{"compound": "Rb4Cu3AuO8", "space_group": "Cm", "method": "OFR2", "remark": "doubtful: it includes the strain energy of another functional's geometry", "energy of mixing from RbCuO2 and RbAuO2 in the Cmcm structure [meV/atom]": 5.065}